Simulation summary

W (Im-3m) was studied in PBEsol, where its mean carrier speed at the Fermi energy equals 8.128 10⁵ m/s.
Rb2K2Cr2O5 (P21/c) was studied in PBE+U, where its average volume per atom equals 19 Å3/atom.